The (11-20) surface of Na4AgI5 in R-3m (8.9 Å film) was studied in r2SCAN meta-GGA, where its ionization energy equals 5.63 eV. Within GGA-PBEsol, a substitutional Y impurity at the Sc site (Y(Sc)) (site 2 of 2) in ScAl₂N₃ in No. 8 (1 in 6) is found to have a substitution energy of 1.02 eV.